Simulation summary

Compound & Case & Theory & Remark & Result \\
\hline
SiO$_2$/Si(001) interface (model 2) & Si dangling bond (backed by three Si, a centre of the Pb family) near the interface, 1.2 Å into the Si from interface 2, total charge 0, reaction: Si-H + H′2 → Si-H′ + HH′ & r2SCAN & one path at one site in one model; the reactants have a lower arrangement; the same calculation in HSE06 missed its lab check & forward reaction barrier 2.36 eV; reaction energy -0.14 eV \\
N DB with two Si back bonds near the Si$_3$N$_4$/(001) Si interface & 0.0 Å into the Si from interface 2, total charge +1, reaction: among the atoms of N-H + H in a bond of the channel, a step that breaks Si-H and Si-H and forms Si-Si and N-H & r2SCAN & one path at one site in one model; a more direct path may be much lower; the reactants have a lower arrangement; the same calculation in HSE06 missed its lab check & forward reaction barrier 0.49 eV \\
oxygen vacancy near the a-HfO$_2$/a-SiO$_2$ interface & 2.0 Å into the amorphous HfO2 from interface 1, total charge 0, reaction: among the atoms of the O vacancy + H2, a step that breaks Hf-H, Hf-O, Hf-H, Hf-O, Hf-O and Hf-H and forms Hf-O, Hf-H, Hf-O, Hf-O, Hf-O, Hf-O, Hf-H, Hf-H and O-Si & r2SCAN & one path at one site in one model; a more direct path may be much lower; may include a change elsewhere in the stack; the start was held apart, and is no minimum; a doubtful saddle; no saddle lies above both ends; the start differs between HSE06 and r2SCAN; not checked against measurements & forward reaction barrier 0.00 eV \\
threefold-coordinated Ga atom with one dangling bond and three N neighbours, near the interface between SiO$_2$ and the polar faces of GaN & 0.7 Å into the GaN from interface 1, the Ga face, (0001), of GaN against SiO2, total charge 0, reaction: Ga• + H2 → Ga-H + H & HSE06 & one path at one site in one model; the released atom ends up bonded, not free; an end point may not be fully relaxed; not checked against measurements & forward reaction barrier 0.93 eV; reverse energy barrier 0.26 eV; reaction energy 0.67 eV \\
non-defect O atom near the interface of a-InGa$_3$Zn$_2$O$_8$ with an a-HfO$_2$ overlayer & 6.3 Å into the amorphous InGa3Zn2O8 from interface 1, total charge +1, reaction: O-H → H on another O, sought towards the channel's middle & r2SCAN & one path at one site in one model; not checked against measurements & forward reaction barrier 0.04 eV; reverse energy barrier 0.05 eV; reaction energy -0.01 eV \\
a Ge dangling bond (backed by two O and one Ge) near the interface of GeO2 on Ge(001) (model 2) & 1.1 Å into the amorphous GeO2 from interface 1, total charge 0, reaction: Ge• + H2O → Ge-OH + H & HSE06 & one path at one site in one model; the released atom ends up bonded, not free; an end point may not be fully relaxed; may include a change elsewhere in the stack; more than one step, with one saddle converged; the path dips below its start; not checked against measurements & forward reaction barrier 1.49 eV \\
a Si dangling bond (backed by three Si) near the interface of HfO2 on Si(001) & 0.7 Å into the Si from interface 2, the lower (001) face of Si against HfO2, total charge +1, reaction: Si-H + H on an anion → bare Si + H2 & r2SCAN & one path at one site in one model; may include a change elsewhere in the stack; the same calculation in HSE06 missed its lab check & forward reaction barrier 1.78 eV; reverse energy barrier 0.07 eV; reaction energy 1.72 eV \\
silicon dangling bond backed by two Si and one Ge near the interface of HfO$_2$/SiO$_2$ on Si$_{0.75}$Ge$_{0.25}$(001) biaxially strained to Si & 0.4 Å into the Si0.75Ge0.25 from interface 1, the upper (001) face of Si0.75Ge0.25 against SiO2, total charge 0, reaction: among the atoms of Si• + HF, a step that breaks Ge-Si, Hf-F and O-H and forms Si-F and Si-H & HISS & one path at one site in one model; a more direct path may be much lower; not checked against measurements & forward reaction barrier 3.24 eV; reverse energy barrier 2.24 eV \\
an O vacancy near the interface of amorphous HfO2 on amorphous InGaZn4O7 & 6.7 Å into the amorphous InGaZn4O7 from interface 1, total charge +1, reaction: H in the O vacancy → the vacancy + H on a nearby anion & HSE06 & one path at one site in one model; not checked against measurements & forward reaction barrier 1.03 eV \\
oxygen vacancy near the a-Al$_2$O$_3$/a-InGaZnO$_4$ interface & 6.6 Å into the amorphous InGaZnO4 from interface 2, total charge +2, reaction: H in the O vacancy + H on a nearby anion → the vacancy + H2 & r2SCAN & one path at one site in one model; the reactants have a lower arrangement; not checked against measurements & forward reaction barrier 0.18 eV; reaction energy -0.33 eV \\
threefold-coordinated Si atom (O_3≡Si•) near the interface of SiO$_2$ on polar 4H-SiC faces & 4.6 Å into the amorphous SiO2 from interface 1, the Si face, (0001), of 4H-SiC against SiO2, total charge 0, reaction: Si• + HF → Si-F + H & r2SCAN & one path at one site in one model; the released atom ends up bonded, not free; an end point may not be fully relaxed; more than one step, with one saddle converged; the reactants have a lower arrangement; not checked against measurements & forward reaction barrier 0.82 eV \\
O3≡Si• dangling bond near the SiO$_2$/Si$_{0.75}$Ge$_{0.25}$(001) interface, with the Si$_{0.75}$Ge$_{0.25}$ pseudomorphically strained to Si & 3.6 Å into the amorphous SiO2 from interface 2, total charge 0, reaction: Si• + HF → Si-F + H & RPBE & one path at one site in one model; the released atom ends up bonded, not free; not checked against measurements & forward reaction barrier 0.92 eV \\
Si dangling bond with two Si and one O back bonds near the interface of Si(001) with a HfO$_2$/SiO$_2$ stack & 0.6 Å into the Si from interface 1, the upper (001) face of Si against SiO2, total charge 0, reaction: Si• + HCl → Si-Cl + H & HISS & one path at one site in one model; the released atom ends up bonded, not free; not checked against measurements & forward reaction barrier 0.61 eV \\
Si$_4$O$_5$N$_2$ on Si(001) & Si dangling bond (backed by three Si, a model of the Pb1 centre) near the interface, 1.0 Å into the Si from interface 2, total charge 0, reaction: Si• + H2 → Si-H + H & r2SCAN & one path at one site in one model; the released atom ends up bonded, not free; the same calculation in HSE06 missed its lab check & forward reaction barrier 0.94 eV; reverse energy barrier 0.50 eV; reaction energy 0.44 eV \\
N DB with three Ga back bonds near the Al$_2$SiO$_5$/(0001) GaN interface & 1.0 Å into the GaN from interface 2, the N face, (000-1), of GaN against Al2SiO5, total charge 0, reaction: N• + H2 → N-H + H & LC-ωPBE & one path at one site in one model; not checked against measurements & forward reaction barrier 0.33 eV; reverse energy barrier 0.85 eV; reaction energy -0.52 eV \\
oxygen vacancy near the a-HfO$_2$/a-InGaZnO$_4$ interface & 1.0 Å into the amorphous InGaZnO4 from interface 1, total charge +2, reaction: H in the O vacancy + H on a nearby anion → the vacancy + H2 & HISS & one path at one site in one model; not checked against measurements & forward reaction barrier 2.35 eV; reverse energy barrier 0.73 eV; reaction energy 1.63 eV \\